Within PET-MAD-S 1.6 (machine-learned potential), Ca₃CTe (#221) (under uniaxial strain of -0.75% in the [001] direction) is found to have a lowest ω_opt(Γ) (< 0 if imaginary) of 87.30 1/cm.
Nb3Ag (Pm-3m) (on the lattice of Zr3Ag) was studied in PET-OMat-S (machine-learned potential), where its lowest ω_opt(Γ) (< 0 if imaginary) equals 52.23 1/cm.
Rb₂WHgF₆ (#225) was studied in SevenNet-l3i5 (machine-learned potential), where its lowest ω_opt(Γ) (< 0 if imaginary) equals -87.00 1/cm.
Within RPBE, zinc blende BAs ((001)-plane biaxial strain: -1.6%) is found to have a lowest ω_opt(Γ) (< 0 if imaginary) of 683.2 1/cm.
Ir₃Si (#221) (at the lattice parameters of Ni₃Si) was studied in SevenNet-l3i5 (machine-learned potential), where its lowest ω_opt(Γ) (< 0 if imaginary) equals 144.2 1/cm.
MgZn₂O₃ (#119) ((001)-plane biaxial strain: +2.4%) was studied in SevenNet-l3i5 (machine-learned potential), where its lowest ω_opt(Γ) (< 0 if imaginary) equals 123.8 1/cm.
ordered PtS₁.₇₅Te₀.₂₅ (#160) was studied in MACE-MPA-0 (machine-learned potential), where its lowest ω_opt(Γ) (< 0 if imaginary) equals 83.96 1/cm.
Within PBE+D3(BJ), 2H-SnS₂ (#164) is found to have a lowest ω_opt(Γ) (< 0 if imaginary) of 201.3 1/cm.
Within PBE+D3, trigonal Te (#152) ((0001)-plane biaxial strain: -1.6%) is found to have a lowest ω_opt(Γ) (< 0 if imaginary) of 62.23 1/cm.
ordered Ta₀.₅Nb₀.₅N (#25) was studied in PET-OMAD-S (machine-learned potential), where its lowest ω_opt(Γ) (< 0 if imaginary) equals 190.8 1/cm.
Within PET-OMat-S (machine-learned potential), Sc₃SnN (#221) is found to have a lowest ω_opt(Γ) (< 0 if imaginary) of 142.6 1/cm.
Within PET-OMat-S (machine-learned potential), In2PAs (P-4m2) is found to have a lowest ω_opt(Γ) (< 0 if imaginary) of 59.30 1/cm.
Within DFT (LDA), KInF₄ (#119) (remark: doubtful) is found to have a lowest ω_opt(Γ) (< 0 if imaginary) of -148.6 1/cm.
Within PET-OMat-S+D3(BJ) (machine-learned potential), BaI2 (Pnma) is found to have a lowest ω_opt(Γ) (< 0 if imaginary) of 25.60 1/cm.
ScTaO4 (P21) was studied in DFT-PBEsol, where its lowest ω_opt(Γ) (< 0 if imaginary) equals 122.4 1/cm.
Within DFT-PBEsol, SrCdZnAs2 (P3m1) (+2% biaxial strain in the (0001) plane) is found to have a lowest ω_opt(Γ) (< 0 if imaginary) of 55.87 1/cm.